Computed values

## Ta2MoCo9 (R-3m), -0.8% uniaxial strain along [0001]
PBEsol results
DOS near EF (about ±0.4 eV): 0.972 states/eV per atom
energy difference ΔE with respect to the unstrained lattice: 1.068 meV per atom
axial stress under uniaxial loading (tensile positive): -3.658 GPa

## TaCoCu (Cmcm)
PBEsol results
DOS near EF (about ±0.4 eV): 1.199 states/eV per atom
spin polarization near EF: -3.28 %
max. atomic spin moment ms: 0.713 Bohr magnetons

## Ta2WReS8 (Pmm2), -1% biaxial strain in the (010) plane
PBE+D3(BJ) results
DOS near EF (about ±0.4 eV): 0.221 states/eV per atom
energy difference ΔE with respect to the unstrained lattice: 3.314 meV per atom
average in-plane stress (σxx + σyy)/2 (tensile > 0): -2.860 GPa

## CaMgCo2Al8 (Cmmm)
r2SCAN results
DOS near EF (about ±0.4 eV): 0.259 states/eV per atom

## MnFe2Co4Ni5 (Pmmm), at 8 GPa
PBEsol results
DOS near EF (about ±0.4 eV): 1.049 states/eV per atom
spin polarization near EF: -6.59 %
max. atomic spin moment ms: 2.641 Bohr magnetons

## Zr8Mo4CN3 (P-3m1)
WC results
DOS near EF (about ±0.4 eV): 0.953 states/eV per atom

## PbSi5C2Ge4 (Pm)
PBEsol results
DOS near EF (about ±0.4 eV): 0.228 states/eV per atom

## Mo3ReS8 (P-6m2)
GFN1-xTB (tight binding) results
remark: doubtful: it relaxed to a cell whose proportions differ from the given one's by over 8%
DOS near EF (about ±0.4 eV): 0.207 states/eV per atom

## ordered Ta0.125Nb0.875C (Fmm2)
PBE results
DOS near EF (about ±0.4 eV): 0.740 states/eV per atom

## MoRuNi2 (Pmmm), on the lattice of MoFeNi2
PBEsol results
DOS near EF (about ±0.4 eV): 1.137 states/eV per atom

## ordered Hf0.5Ti0.5VSi4 (Cm), on the lattice of HfZr2TiSi8
PBE results
DOS near EF (about ±0.4 eV): 0.543 states/eV per atom

## TiMoN2 (C2/m), +1.6% biaxial strain in the (100) plane, other dimensions held
PBEsol results
DOS near EF (about ±0.4 eV): 0.369 states/eV per atom
energy difference ΔE with respect to the unstrained lattice: 12.60 meV per atom
average in-plane stress (σxx + σyy)/2 (tensile > 0): 12.69 GPa

## V5B2Si (I4/mcm), +2.4% uniaxial strain along [100]
r2SCAN results
DOS near EF (about ±0.4 eV): 0.444 states/eV per atom
energy difference ΔE with respect to the unstrained lattice: 8.802 meV per atom
axial stress under uniaxial loading (tensile positive): 10.41 GPa

## CaSnCuO3 (P4mm)
rev-vdW-DF2 results
DOS near EF (about ±0.4 eV): 0.288 states/eV per atom

## CoAg4 (P-1)
PBEsol results
DOS near EF (about ±0.4 eV): 0.844 states/eV per atom
max. atomic spin moment ms: 1.762 Bohr magnetons

## NbSi5C3Ge3 (P3m1), +3.6% biaxial strain in the (0001) plane, other dimensions held
rSCAN results
DOS near EF (about ±0.4 eV): 0.256 states/eV per atom